reaction Ti(cyclo[CCHCHCHCH])Cl3* → TiCl3* + cyclo[CCHCHCHCH]* on Si-terminated C49-TiSi2(021) (axes a < c < b)
functional: harmonic transition-state theory on r2SCAN+rVV10//rev-vdW-DF2
remark: the same calculation in rev-vdW-DF2 missed its lab check on barriers; the surface itself rearranges; the saddle has no imaginary mode on a rigid slab; a much lower path may exist; DFT didn't follow the whole path
log10 of the reverse reaction rate per site in s⁻¹ at unit coverages and 300 °C: 2.7

surface reaction BH3* → BH2* + H* over Rh(211) in the presence of 1.7 adsorbed acac groups per nm², 1.78 nm² cell, acac: acetylacetonate
functional: harmonic transition-state theory on r2SCAN+rVV10//rev-vdW-DF2
remark: the same calculation in rev-vdW-DF2 missed its lab check on clean surfaces' barriers; an adsorbed state may be short-lived; the slab's lower magnetic state isn't used
log10 of the reverse reaction rate per site in s⁻¹ at unit coverages and 300 °C: 7.8

decomposition of SiHI3* into SiI3* and H* over Ni/Si-terminated NiSi(010) (lattice constants ordered b < a < c)
functional: harmonic transition-state theory on RPBE//rev-vdW-DF2
remark: an adsorbate has partly split; no saddle was found on the path; a reactant or product has no intact minimum
log10 of the reverse reaction rate per site in s⁻¹ at unit coverages and 300 °C: 11.6

dissociation of adsorbed SiHCl3 into SiHCl2* and Cl* on the Co/Si-terminated (100) surface of CoSi at a Cl precoverage of 8.5 nm⁻², in-plane cell area 1.17 nm²
functional: harmonic transition-state theory on r2SCAN+rVV10//rev-vdW-DF2
remark: the same calculation in rev-vdW-DF2 missed its lab check on clean surfaces' barriers; the surface itself rearranges; the layer rearranges into a higher form than its reference, and a lower one may exist; the energy of spin polarization is rev-vdW-DF2's; the saddle has no imaginary mode on a rigid slab; the slab's lower magnetic state isn't used
log10 of the reverse reaction rate per site in s⁻¹ at unit coverages and 300 °C: 9.2

SiHCl3* → SiCl3* + H* on C-precovered, Si-terminated Mo3Si(110) (8.9 C/nm²), in-plane cell area 1.35 nm²
functional: harmonic transition-state theory on RPBE//rev-vdW-DF2
remark: the surface itself rearranges; an adsorbed state may be short-lived; may include a further rebuilding of the surface
log10 of the reverse reaction rate per site in s⁻¹ at unit coverages and 300 °C: -1.7

bond-breaking step CH3CH2OH* → CH3CHOH* + hydrogen adatom on ruthenium (0001) with a preadsorbed CH2CHCHCH2 density of 2.0 nm⁻², in-plane cell area 1.02 nm²
functional: harmonic transition-state theory on RPBE//rev-vdW-DF2
log10 of the reverse reaction rate per site in s⁻¹ at unit coverages and 300 °C: 6.8

SiH2I2* → SiHI2* + H* on I-precovered, Si-terminated CoSi2(111) (6.3 I/nm²), in-plane cell area 1.12 nm²
functional: harmonic transition-state theory on RPBE//rev-vdW-DF2
remark: the layer rearranges into a lower form than its reference; the layer has a lower arrangement that the search missed
log10 of the reverse reaction rate per site in s⁻¹ at unit coverages and 300 °C: 7.1

AlClI3_ads → AlI3_ads + Cl_ads on aluminum-terminated NiAl(100)
functional: harmonic transition-state theory on optB88-vdW//rev-vdW-DF2
remark: the same calculation in rev-vdW-DF2 missed its lab check on barriers
log10 of the reverse reaction rate per site in s⁻¹ at unit coverages and 300 °C: 11.4

Cl loss from SiCl4* to form SiCl3* and Cl* on the Si-terminated (112) facet of tetragonal-phase WSi2 already carrying 14.5 Si adatoms per nm², in-plane cell area 1.24 nm²
functional: harmonic transition-state theory on rev-vdW-DF2
remark: this method missed its lab check on clean surfaces' barriers; the surface itself rearranges; the search may have missed a lower arrangement of the layer; the saddle is mainly another motion than the bond's breaking
log10 of the reverse reaction rate per site in s⁻¹ at unit coverages and 300 °C: -5.9

reaction of adsorbed MoCl4 with adsorbed Si to form adsorbed MoCl3 and adsorbed SiCl on the Si-terminated (110) facet of Mo5Si3
functional: harmonic transition-state theory on optB88-vdW//rev-vdW-DF2
remark: the same calculation in rev-vdW-DF2 missed its lab check on barriers; the barrier may be far too high, as the path may not begin at the reactant's lowest pose; the path may not begin at the reactant's pose
log10 of the reverse reaction rate per site in s⁻¹ at unit coverages and 300 °C: -4.0

bond-breaking step SiH4* → SiH3* + hydrogen adatom on molybdenum (110) with a preadsorbed N(CH3)2 density of 2.7 nm⁻², in-plane cell area 1.12 nm²
functional: harmonic transition-state theory on optB88-vdW//rev-vdW-DF2
remark: the same calculation in rev-vdW-DF2 missed its lab check on clean surfaces' barriers
log10 of the reverse reaction rate per site in s⁻¹ at unit coverages and 300 °C: 8.6
log10 of the reactive sticking coefficient at 300 °C, neglecting site blocking by the layer: 0.0

formation of Al(CH3)2* and H* from AlH(CH3)2* on the Al/Sc-terminated Al3Sc(111) slab at an initial coverage of 10.3 Sc* per nm², in-plane cell area 1.16 nm²
functional: harmonic transition-state theory on optB88-vdW//rev-vdW-DF2
remark: the same calculation in rev-vdW-DF2 missed its lab check on clean surfaces' barriers; the program warned about an electronic state
log10 of the reverse reaction rate per site in s⁻¹ at unit coverages and 300 °C: 8.2

reaction Ir(EtCp)(cod)* → Ir(cyclo[C(CH2CH2)CHCHCHCH])(cod)* + H* on Ir(100), cod: 1,5-cyclooctadiene
functional: harmonic transition-state theory on r2SCAN+rVV10//rev-vdW-DF2
remark: the same calculation in rev-vdW-DF2 missed its lab check on barriers; an adsorbate's ring lies on the surface, and has nearly left its metal
log10 of the reverse reaction rate per site in s⁻¹ at unit coverages and 300 °C: -22.7

reaction AlH(CH3)2* → AlH(CH3)* + CH3* on Al-terminated θ-CuAl2(001) precovered with 2.2 hfac per nm², 1.83 nm² cell, hfac: hexafluoroacetylacetonate
functional: harmonic transition-state theory on optB88-vdW//rev-vdW-DF2
remark: the same calculation in rev-vdW-DF2 missed its lab check on clean surfaces' barriers; the layer rearranges into a lower form than its reference; the surface itself rearranges; counts from the reactant's rearranged layer; the search may have missed a lower arrangement of the layer
log10 of the reverse reaction rate per site in s⁻¹ at unit coverages and 300 °C: 6.1

Si2H6* → SiH3SiH2* + H* on Br-precovered, Si-terminated tetragonal MoSi2(112) (6.5 Br/nm²), in-plane cell area 1.24 nm²
functional: harmonic transition-state theory on rev-vdW-DF2
remark: this method missed its lab check on clean surfaces' barriers; the surface itself rearranges; the layer rearranges into a higher form than its reference, and a lower one may exist; the layer has a lower arrangement that the search missed
log10 of the reverse reaction rate per site in s⁻¹ at unit coverages and 300 °C: 3.8

elementary step Mo(NH3)I2* → MoI2* + NH3* on the Mo/N termination of β-Mo2N(001)
functional: harmonic transition-state theory on RPBE//rev-vdW-DF2
remark: the program warned about an electronic state; the barrier may be far too high, as the path may not begin at the reactant's lowest pose
log10 of the reverse reaction rate per site in s⁻¹ at unit coverages and 300 °C: 7.1